(Gd, Sc)-codoped Pbcn HfO2 with 3.12% Gd and 3.12% Sc on the cation sublattice and 1.56% compensating vacancies on the O sublattice, fully relaxed Hf30GdScO63 supercell, one special quasi-random structure by HSE06 on r2SCAN+rVV10 geometries (remark: not checked against measurements; 4f levels left out) → theoretical band gap (counting any defect levels) 5.08 eV
zinc-blende Al0.75Sc0.25N doped with 6.25% Zn on the cation sublattice and compensated by 2.08% vacancies on the N sublattice, fully relaxed Al33Sc12Zn3N47 supercell, one special quasi-random structure by HSE06 on r2SCAN+rVV10 geometries (remark: this method missed its lab check) → theoretical band gap (counting any defect levels) 1.54 eV
wurtzite-structure GaN with 33.3% of its cation sites occupied by Lu, fully relaxed Ga32Lu16N48 supercell, one special quasi-random structure by HSE06 (remark: this method missed its lab check) → theoretical band gap (counting any defect levels) 3.14 eV
Yb-doped monoclinic ZrO2 (P21/c) with Yb on 12.5% of cation sites and charge-compensating vacancies on 3.12% of O sites, fully relaxed Zr28Yb4O62 supercell, one special quasi-random structure by HSE06 on r2SCAN+rVV10 geometries (remark: not checked against measurements; 4f levels left out) → theoretical band gap (counting any defect levels) 4.94 eV
tetragonal ZrO2 (P42/nmc) whose cation sites are 12.5% Gd and 6.25% Ce and whose O sites are 3.12% vacant for charge compensation, fully relaxed Zr26Gd4Ce2O62 supercell, one special quasi-random structure by r2SCAN+rVV10 (remark: not checked against measurements; 4f levels left out) → theoretical band gap (counting any defect levels) 2.34 eV
anatase TiO2 with 3 Sc for Ti and 1 interstitial Sc in 12 formula units, lowest arrangement found, stress-free, space group P1 by DD-PBE0 on r2SCAN+rVV10 geometries (remark: not checked against measurements) → theoretical band gap 4.15 eV
polar orthorhombic (Pca21) Hf0.5Zr0.5O2 with La on 12.5% of the cation sites and compensating vacancies on 3.12% of the O sites, stress-free, one quasi-random Hf14Zr14La4O62 cell, lowest unconstrained path found for polarization reversal in 32 formula units by HSE06 on r2SCAN+rVV10 geometries → theoretical band gap (at the transition state) 4.99 eV
anosovite-type Ta3N5 by optB88-vdW//rev-vdW-DF2 (remark: on a k-mesh that can miss the band edges) → theoretical band gap 1.28 eV
4-layer stack of MoSi2N4 in AbBcBbA BcCaCcB AbBcBbA BcCaCcB stacking, stacking order: bottom → top, anions: uppercase by HSE06 on r2SCAN+rVV10 geometries (remark: not checked against measurements) → theoretical band gap 2.22 eV
wurtzite GaN carrying Be on the cation sublattice at 8.33% site occupancy and O on the anion sublattice at 8.33% site occupancy, fully relaxed Ga44Be4N44O4 supercell, one special quasi-random structure by HSE06 on r2SCAN+rVV10 geometries (remark: this method missed its lab check) → theoretical band gap (counting any defect levels) 3.37 eV
ZB AlN containing 4.17% yttrium (cation basis), fully relaxed Al46Y2N48 supercell, one special quasi-random structure by r²SCAN (remark: the same calculation in HSE06 missed its lab check) → theoretical band gap (counting any defect levels) 3.70 eV
Pca2₁ HfO2, at its own relaxed lattice constants by G0W0@r2SCAN on r2SCAN+rVV10 geometries → theoretical band gap 6.47 eV
wurtzite Al0.67Sc0.33N with Lu on 4.17% of the cation sites, stress-free, one quasi-random Al30Sc16Lu2N48 cell, uniform polarization reversal through the layered hexagonal structure by HSE06 on r2SCAN+rVV10 geometries → theoretical band gap (at the transition state) 2.66 eV
antipolar Pbca ZrO2 co-doped with 6.25% Gd and 6.25% Sc on the cation sublattice and charge-compensated by 3.12% vacancies on the O sublattice, fully relaxed Zr28Gd2Sc2O62 supercell, one special quasi-random structure by r2SCAN+rVV10 (remark: not checked against measurements; 4f levels left out) → theoretical band gap (counting any defect levels) 4.03 eV
180° domain wall on the (10-10) plane in wurtzite CdS, IDB* running along the zigzag direction by r2SCAN+rVV10 (remark: not checked against measurements; small changes of the gap are unreliable) → theoretical band gap (of a single domain, on the supercell's k-mesh) 1.61 eV, theoretical band gap (with the walls, on the supercell's k-mesh) 1.63 eV, valence band edge relative to a single domain's 0.01 eV, conduction band edge relative to a single domain's 0.03 eV
zinc-blende-type AlN alloyed with Sr and Sn at cation fractions of 16.7% and 16.7%, respectively, fully relaxed Al32Sr8Sn8N48 supercell, one special quasi-random structure by r²SCAN (remark: the same calculation in HSE06 missed its lab check) → theoretical band gap (counting any defect levels) 1.12 eV
polar orthorhombic (Pca21) Hf0.5Zr0.5O2 with Gd on 6.25% of the cation sites and compensating vacancies on 1.56% of the O sites, (001) film at -2% biaxial strain, one quasi-random Hf15Zr15Gd2O63 cell, uniform polarization reversal with oxygen crossing the cation planes, through Pbcm by HSE06 on r2SCAN+rVV10 geometries (remark: 4f levels left out) → theoretical band gap (at the transition state) 4.85 eV
ZB AlN containing 8.33% gallium (cation basis), fully relaxed Al44Ga4N48 supercell, one special quasi-random structure by r²SCAN (remark: the same calculation in HSE06 missed its lab check) → theoretical band gap (counting any defect levels) 3.91 eV
P21/c monoclinic HfO2 with cation-site Sc (3.12%) and anion-site F (1.56%), fully relaxed Hf31ScO63F supercell, one special quasi-random structure by HSE06 (remark: not checked against measurements) → theoretical band gap (counting any defect levels) 5.74 eV
Si-doped t-HfO2 (P42/nmc) with 6.25% cation substitution and 1.56% of O sites vacant, the vacancies left uncompensated, fully relaxed Hf30Si2O63 supercell, one special quasi-random structure by HSE06 (remark: not checked against measurements; the tetragonal cell is distorted, and is tetragonal only on average) → theoretical band gap (counting any defect levels) 2.54 eV
polar orthorhombic HfO2 (space group Pca2_1) with 12.5% of the cations replaced by Ga and 12.5% by Ta, zero pressure, single Hf24Ga4Ta4O64 SQS realization, uniform (no nucleation or domain walls) switching via Pbcm with through-plane O displacement past the cations by HSE06 on r2SCAN+rVV10 geometries → theoretical band gap (at the transition state) 5.11 eV
polar orthorhombic (Pca21) ZrO2 with Y on 6.25% of the cation sites and compensating vacancies on 1.56% of the O sites, (111) film, -1% biaxial strain, Zr30Y2O63 SQS cell, homogeneous polarization switching via the tetragonal phase by HSE06 on r2SCAN+rVV10 geometries → theoretical band gap (at the transition state) 5.16 eV
GaN with dual cation substitution by Ca (25%) and Ta (12.5%) in the layered-hexagonal (h-BN-type) phase, layers held planar, fully relaxed Ga30Ca12Ta6N48 supercell, one special quasi-random structure by PBEsol (remark: the same calculation in HSE06 missed its lab check) → theoretical band gap (counting any defect levels) 1.24 eV
HfO2 in the tetragonal P42/nmc structure with Ni replacing 9.38% of the cations, charge-balanced by vacancies on 4.69% of the O sites, fully relaxed Hf29Ni3O61 supercell, one special quasi-random structure by HSE06 on r2SCAN+rVV10 geometries (remark: not checked against measurements; the tetragonal cell is distorted, and is tetragonal only on average) → theoretical band gap (counting any defect levels) 4.63 eV